Simulation summary

| formula | space group | case | method | on-site force constant of As (softest direction) [eV/Å²] | on-site force constant of As (intermediate direction) [eV/Å²] | on-site force constant of As (stiffest direction) [eV/Å²] |
|---|---|---|---|---|---|---|
| alpha-Ga2O3 | R-3c | As_O, q = +5, As displaced from the lattice site on relaxation, similar to a vacancy–interstitial complex | DFT (PBEsol) | 10.9 | 22.8 | 29.5 |